formula	functional	formation energy from the elements [eV per atom]
Chevrel-phase NdMo$_{6}$S$_{8}$	DFT-r2SCAN	-1.08